Simulation summary

ZrAgAl (space group Cmcm), (100) surface, 9.3 Å film by r2SCAN-L (remark: doubtful: it includes the strain energy of another functional's geometry) -> γ_surf 1.51 J m⁻²
Rb3KGa4H4 (space group Pm) by DFT (r2SCAN) -> atomic volume 23.5 Å³/atom
ordered Al0.25In0.125Ga0.625As0.875Sb0.125 (space group Pm) by DFT (r2SCAN) -> ρ 4.981 g/cm^3, average nearest-neighbour interatomic distance 2.480 Å, a 7.083 Å, unit-cell edge length b 4.088 Å, unit-cell parameter c 13.61 Å, ∠(a, c) of the conventional cell 100.2 °
CaPtSiGe2 (space group I4mm), (100) slab, slab thickness = 13.1 Å by DFT-LDA -> workfunction 4.17 eV
Ga6Se5S (space group Cm), isolated sheet, 2-layer by DFT-LDA (remark: doubtful) -> IP 5.78 eV
SrPdNiGa5 (space group Imm2), (100) slab, slab thickness = 10.0 Å by BEEF-vdW -> density of states within about 0.2 eV of the Fermi energy 0.479 states/eV per atom
InNiO3 (space group R3c), (11-20) surface, 5.2 Å film by hybrid DFT (HSE06) -> conduction band minimum below the vacuum level 5.76 eV
TiMnRhGe (space group F-43m), (110) slab, slab thickness = 12.6 Å by BLYP -> magnetization M 0.20 Bohr magnetons per atom